{"formula": "Fr2P2S6", "sg": "Immm, no. 71", "xc": "r²SCAN+rVV10 shifted to the HSE06 gap", "onset of direct absorption at 1 per μm [eV]": 3.20, "computed onset above band gap [eV]": 0.22, "onset of direct absorption at 10 per μm [eV]": 3.65, "direct absorption at 589 nm [per μm]": 0.00, "efficiency of an ideal solar cell 0.5 μm thick by direct absorption [%]": 2.8}
{"formula": "Sc4NiCu2Ag", "sg": "R-3m, no. 166", "xc": "r²SCAN", "nearest neighbours (Sc–Ni) [Å]": 2.68, "nearest neighbours (Sc–Cu) [Å]": 2.76, "nearest neighbours (Sc–Ag) [Å]": 2.88}
{"formula": "LuYTe3", "sg": "C2, no. 5", "xc": "r²SCAN+rVV10", "nearest neighbours (Lu–Te) [Å]": 3.01, "nearest neighbours (Y–Te) [Å]": 3.04}
{"formula": "Nb4Mo2Ga3C3", "sg": "C2/c, no. 15", "xc": "r²SCAN", "plasma frequency [eV]": 3.34, "rms Fermi velocity [×10⁵ m/s]": 3.64, "resistivity times mean free path [×10⁻¹⁶ Ω m²]": 17.5, "lowest plasma frequency [eV]": 2.11, "highest plasma frequency [eV]": 3.87, "resistivity times mean free path along best axis [×10⁻¹⁶ Ω m²]": 13.5}